Computed values

We ran LAK on hexagonal Mg$_{2}$Tl in P$\bar{6}$2m (geometry optimized at the r²SCAN level) and found that its ballistic conductance per area (across the (0001) plane) is 0.551 ×10¹⁵ S/m², its ballistic conductance per area (across the (10-10) plane) is 0.440 ×10¹⁵ S/m², its ballistic conductance per area (across the (11-20) plane) is 0.432 ×10¹⁵ S/m² and its ballistic conductance per area (across the (10-11) plane) is 0.561 ×10¹⁵ S/m².

When the reaction Mo((CH3)3CN)2* → Mo(CH3C(CH2)(CH3)N)((CH3)3CN)* + H* on Si-terminated tetragonal MoSi2(112) is calculated with harmonic transition-state theory on RPBE//rev-vdW-DF2, the log10 of the forward rate constant in s⁻¹ (200 °C) is -4.4, the log10 of the forward rate constant in s⁻¹ (300 °C) is -1.3, the log10 of the forward rate constant in s⁻¹ (400 °C) is 0.8 and the log10 of the backward rate constant in s⁻¹ (300 °C, per site at unit coverages) is -9.6.

When gaseous Hf(MeCp)2Me(OMe)⁻ (doublet, anion of: methoxo(methyl)bis(methylcyclopentadienyl)hafnium) is calculated with ωB97X-D3(BJ) (remark: more diffuse functions might bind the anion more; the ion is at best metastable), the highest Hirshfeld spin population on one methylcyclopentadienyl ligand is 0.23, the Hirshfeld spin population on the methyl ligand is 0.04 and the Hirshfeld spin population on the methoxo ligand is 0.05.

We ran B3LYP-D4/C-PCM on the first transition state in the aqueous cleavage of the Si-O bond of Si(OH)3-OAs(OH)2 (a cluster model of arsenic-doped oxide) by HF (3 further explicit waters, etchant at 1 mol/L, associative path; at this point: Si-F forms) and found that its Si-O distance (bond to the leaving group) is 1.655 Å, its magnitude of the imaginary frequency is 170 cm-1, its Si-F distance (forming bond) is 2.174 Å and its angle between the forming bond and the bond to the leaving group is 82 degrees.

When electron ionization of gaseous Mo(CO)3(NH3) with neutral loss of Mo(CO)3 to leave NH3⁺ and 2 free electrons is calculated with r²SCAN-D4//ωB97X-D3(BJ) (remark: not checked against measurements), the thermochemical threshold energy at 0 K is 11.22 eV.

We ran PBE0-D3(BJ) on gaseous [BiI3]2 and found that its dipole moment is 2.23 D, its HOMO energy is -7.50 eV, its theoretical HOMO-LUMO gap is 4.27 eV, its zero-point energy is 8.9 kJ/mol, its standard entropy at 298 K is 614 J/(mol K) and its harmonic wavenumber of the strongest infrared band is 166 cm-1.

When a Ga atom (bonded to 4 O at 1.85 to 1.87 Å) in amorphous In-Ga-Zn oxide (In:Ga:Zn = 2:2:1) (defect-free, quenched sample 6) is calculated with r2SCAN meta-GGA (remark: such values missed their lab check; a learned potential made the glass), the quadrupole coupling C_Q of ⁷¹Ga is 17.3 MHz and the field-gradient asymmetry η is 0.07.

When a Zn atom (bonded to 4 O; 3.82 Å from the defect) at an O vacancy holding two H (charge 0; as two H on metals; the missing O was bonded to 4 Zn; nearest metals Zn at 1.9 Å, Zn at 2.0 Å, Zn at 2.1 Å, Zn at 2.1 Å and Zn at 3.7 Å) in In-Ga-Zn oxide (amorphous, 1:1:4 metal atomic ratio) is calculated with r2SCAN meta-GGA (remark: not checked against measurements; a learned potential made the glass; includes a lasting rearrangement of the glass; with the core hole its sign may differ), the initial-state Zn 1s binding-energy shift (relative to its element's mean in the defect-free film) is 0.10 eV and the initial-state Zn 1s binding-energy shift (relative to the same atom without the defect) is 0.17 eV.

We ran r²SCAN ΔSCF on r²SCAN+rVV10 geometries on a C atom (in C2H5S; bonded to 2 H, C and S) of reacted EtSH (split into C2H5S (on Co) and H (on Co)) on bare Co(0001) (coverage 1.19 per nm²) (remark: its lab check passed, but had no case like this; other products may be lower) and found that its core-level C 1s binding energy (from the Fermi level, calibrated to one measured line) is 284.90 eV.

We ran r²SCAN+rVV10 on TiO$_{2}$ (anatase, 16 f.u. cell, 1 Si in place of Ti) (space group P$\bar{4}$m2, zero stress) (remark: not checked against measurements) and found that its shortest lattice constant is 3.754 Å, its middle lattice constant is 3.754 Å, its longest lattice constant is 9.486 Å, its volume per formula unit is 33.43 Å³ and its largest displacement from an ideal site is 0.20 Å.

We ran r²SCAN+rVV10 on rescaled rev-vdW-DF2 geometries on substitutional Ni at the Sc site 2.6 Å below the Al/Sc-terminated Al$_{3}$Sc(111) surface (remark: the same calculation in rev-vdW-DF2 missed its lab check on pure metals) and found that its substitution energy (Ni taken from ferromagnetic solid Ni, Sc returned to solid Sc) is 1.74 eV and its segregation energy (from the like site 4.9 Å deep, negative if this site is favored) is -0.46 eV.

When the isolated neutral He–Al diatomic system (lowest-energy spin-unrestricted solution found) is calculated with scalar-relativistic Hartree-Fock (remark: unlike r2SCAN's), the net number of unpaired spins (0.45 Å apart) is 3.

When the etch step *PtO + *O → PtO2(g) (the Pt is an adatom, and takes O from the terrace) on Pt(111) bearing 8.4 terrace O per nm² (1.07 nm^2 surface supercell) is calculated with rev-vdW-DF2//r²SCAN+rVV10 (remark: not checked against measurements), the reaction energy (to the separated products) is 0.31 eV, the reaction energy (to the adsorbed products, before desorption) is -1.24 eV and the desorption energy of the gaseous product is 1.55 eV.

When a Ga atom (bonded to 4 O; 3.54 Å from the defect) at interstitial H (charge +1; as a hydroxyl; nearest metals Ga at 2.4 Å, In at 2.6 Å, Ga at 2.9 Å, In at 3.0 Å and In at 3.2 Å) in amorphous In-Ga oxide (In:Ga = 1:1) is calculated with r2SCAN meta-GGA (remark: such values missed their lab check; a learned potential made the glass), the quadrupole coupling C_Q of ⁷¹Ga is -11.6 MHz and the field-gradient asymmetry η is 0.53.

We ran HSE06-D3//r²SCAN+rVV10 on SiH$_{3}$Cl precursor or reactant on a fluorinated monoclinic HfO$_{2}$($\bar{1}$11) surface with 18.3 fluorine atoms per nm² (adsorbed without dissociation, 0.76/nm²) (remark: not checked against measurements; the surface is metastable, as it has a lower form) and found that its adsorption energy (negative if bound) is -0.50 eV.

We ran r2SCAN meta-GGA on a Ga atom (bonded to 4 O; 3.95 Å from the defect) at interstitial H (charge -1; as a hydroxyl; nearest metals Zn at 2.6 Å, In at 2.6 Å, In at 2.7 Å, Ga at 3.0 Å and Ga at 3.1 Å) in In-Ga-Zn oxide (amorphous, 1:3:2 metal atomic ratio) (remark: not checked against measurements; a learned potential made the glass; metals trap two of the electrons, and in HSE06 such forms are almost never as stable as charge +1; without the cell's charged background, about 0.2 eV higher per unit of positive charge; with the core hole its sign may differ) and found that its initial-state Ga 1s binding-energy shift (relative to its element's mean in the defect-free film) is 0.09 eV and its initial-state Ga 1s binding-energy shift (relative to the same atom without the defect) is 0.01 eV.

When the 10 O atoms (those within 4 Å of the defect) at an O vacancy (charge +2; the missing O was bonded to 1 In, 2 Ga and 1 Zn; nearest metals In at 2.4 Å, Ga at 2.5 Å, Zn at 2.5 Å, Ga at 2.7 Å and Ga at 3.3 Å) in a-InGaZnO$_{4}$ (low density, 5.53 g/cc) is calculated with r2SCAN meta-GGA (remark: not checked against measurements; a learned potential made the glass; without the cell's charged background, about 0.2 eV higher per unit of positive charge), the mean initial-state O 1s binding-energy shift (relative to the same atoms without the defect) is 0.14 eV.

When the isolated neutral Rb–Ir diatomic system (lowest electronic state found, head-on collision, vs. center-of-mass energy) is calculated with scalar-relativistic PBE0 (remark: not checked against measurements; lacks spin-orbit coupling, which matters here), the distance of closest approach (at 1 eV) is 1.987 Å, the distance of closest approach (at 3 eV) is 1.840 Å, the distance of closest approach (at 10 eV) is 1.641 Å, the distance of closest approach (at 30 eV) is 1.430 Å and the distance of closest approach (at 100 eV) is 1.175 Å.

When O_i in a-Ga$_{2}$O$_{3}$ (site where the 0 charge state forms a peroxide anion, each O coordinated to two Ga, at 1.93 and 1.96 Å for one O and 2.03 and 2.12 Å for the other) is calculated with HSE06 hybrid DFT (remark: a learned potential made the glass; not checked against measurements, and a related check on crystals missed; a single hole may be bound too weakly; one site in one model; a lower form of another sort isn't counted), the effective correlation energy U is -1.08 eV.

When the bcc Mo Σ13(510)[001] symmetric tilt GB with W solute (replacing Mo, 1.32 solute atoms per nm²) is calculated with PBEsol + Landauer transport (remark: the same calculation in r2SCAN missed its lab check on pure metals' clean boundaries; the solute hardly binds there; the solute's site lies off the boundary plane; may not be converged), the specific resistance added to the clean boundary's is 0.010 fΩ m², the specific resistance is 0.571 fΩ m², the mean electron reflection probability is 42.0 % and the Landauer conductance per area is 0.7368 ×10¹⁵ S/m².

We ran scalar-relativistic Hartree-Fock on the isolated neutral P–Y diatomic system (lowest electronic state found, head-on collision, vs. center-of-mass energy) (remark: not checked against measurements) and found that its distance of closest approach (at 1000 eV) is 0.525 Å and its distance of closest approach (at 3000 eV) is 0.3492 Å.

We ran ωB97M-V/SMD//B3LYP-D4 on the reaction HF + Si(OH)$_{3}$(OAl(OH)$_{2}$(H$_{2}$O)) → Si(OH)$_{4}$ + AlF(OH)$_{2}$(H$_{2}$O) in aqueous solution (1 M in pure H2O, no dissociation, no explicit solvent waters) (remark: checked against only a few measurements; the continuum hydrates HF too weakly) and found that its Gibbs energy of reaction at 25 °C is -40.3 kJ/mol and its electronic energy of reaction is -26.8 kJ/mol.

We ran transition-state theory on r²SCAN+rVV10 on the etch step (*O)Si(OH)3 + HF(g) → *OH + SiF(OH)3(g) (HF breaking the last Si-O back bond; once the site has reacted with 1 H2O) on α-quartz SiO2(0001) with 9.7 geminal silanols per nm² (1.44 nm² cell) (remark: this method missed its lab check on barriers) and found that its log10 of the rate of crossing the barrier in s⁻¹ (from the gas at 1 Torr, per free site, 25 °C) is -10.2, its log10 of the rate of crossing the barrier in s⁻¹ (from the gas at 1 Torr, per free site, 250 °C) is -4.9, its log10 of the rate of crossing the barrier in s⁻¹ (from the gas at 1 Torr, per free site, 600 °C) is -2.0, its log10 of the rate constant of crossing the barrier in s⁻¹ (from the adsorbed state, 25 °C) is -5.6, its log10 of the rate constant of crossing the barrier in s⁻¹ (from the adsorbed state, 250 °C) is 1.9 and its log10 of the rate constant of crossing the barrier in s⁻¹ (from the adsorbed state, 600 °C) is 5.8.

When the isolated neutral Cs–Au diatomic system (lowest-lying state found, measured from the free-atom dissociation limit) is calculated with scalar-relativistic LDA (remark: not checked against measurements), the interaction energy (0.4 Å apart) is 9085.0 eV, the interaction energy (0.45 Å apart) is 6356.6 eV, the interaction energy (0.5 Å apart) is 4603.7 eV, the interaction energy (0.6 Å apart) is 2568.3 eV, the interaction energy (0.7 Å apart) is 1484.3 eV and the interaction energy (0.8 Å apart) is 897.0 eV.

We ran B2GP-PLYP-D3(BJ)//ωB97X-D3(BJ) on the gas-phase dissociative ionization e⁻ + C2F5Cl → CF3CFCl + F⁺ + 2 e⁻ (parent molecule: chloropentafluoroethane) (remark: this method's mean absolute error is over its lab check's limit) and found that its thermochemical threshold energy at 0 K is 22.21 eV.

When CO$_{2}$* → CO* + O* on Ir(111) precovered with 5.8 × 10¹⁴ CO cm⁻² (cell cross-section 1.03 nm^2) is calculated with optB88-vdW//rev-vdW-DF2 (remark: not checked against measurements), the reaction energy (each species adsorbed separately) is -0.42 eV.

We ran r2SCAN meta-GGA on wurtzite Ga0.75Sc0.25N with In on 16.7% of the cation sites (stress-free, one quasi-random Ga28Sc12In8N48 cell, uniform polarization reversal through the layered hexagonal structure) (remark: the same calculation in r2SCAN+rVV10 missed its lab check; real films switch at far lower fields) and found that its intrinsic coercive field from the path's steepest slope (forward) is 24.1 MV/cm and its intrinsic coercive field from the path's steepest slope (backward) is 24.4 MV/cm.

We ran harmonic transition-state theory on r²SCAN+rVV10//rev-vdW-DF2 on SiH$_{3}$CH$_{3}$* → SiH$_{2}$CH$_{3}$* + H* on the Si-terminated NiSi$_{2}$(111) surface (remark: the same calculation in rev-vdW-DF2 missed its lab check on barriers) and found that its log10 of the forward rate constant in s⁻¹ (200 °C) is 5.4, its log10 of the forward rate constant in s⁻¹ (300 °C) is 6.5, its log10 of the forward rate constant in s⁻¹ (400 °C) is 7.3, its log10 of the backward rate constant in s⁻¹ (300 °C, per site at unit coverages) is -1.1 and its log10 of the reaction probability per collision from the gas (300 °C) is -6.1.

When the gas-phase ligand exchange MoOCl3 + BH3 → MoH(O)Cl2 + BH2Cl is calculated with ωB97X-D3(BJ), the transition-state entropy at 298 K and 1 bar (relative to the separated reactants, doublet path, step 2 of 2) is -169.7 J/(mol K) and the zero-point contribution to the transition-state enthalpy (relative to the separated reactants, doublet path, step 2 of 2) is 16.6 kJ/mol.

We ran r²SCAN+rVV10//rev-vdW-DF2 on CH$_{2}$C(O)CHCC(CC)CC* dissociation into CH$_{2}$C(O)CHCC(C)CC* and C* on Ru(10$\bar{1}$1) (remark: the same calculation in rev-vdW-DF2 missed its lab check) and found that its activation barrier from the adsorbed reactant is 1.07 eV.

When a freestanding Al$_{2}$O$_{3}$ thin film with (001) surfaces and 4 cation layers derived from the bulk θ structure (C2/m) (indices based on a 11.8 × 2.9 × 5.6 Å unit cell, bare surfaces) is calculated with HSE06 on r²SCAN+rVV10 geometries (remark: not checked against measurements; it may have no barrier to the lower form; only metastable), the surface energy (mean of both faces) is 2.4 J/m2, the energy relative to the bulk α (corundum, R-3c) phase is 679.0 meV per cation and the magnitude of the difference between its faces' vacuum levels is 0.00 eV.

When off-center N on Si's site in TaSi2 in P6222 is calculated with r2SCAN meta-GGA, the relaxation volume (243-site supercell) is 2.5 Å³, the distance from the defect atom to the nearest Si atom is 1.77 Å, the displacement of the N defect atom from the center of its site is 1.27 Å and the Bader charge of the N defect atom is -1.83 e.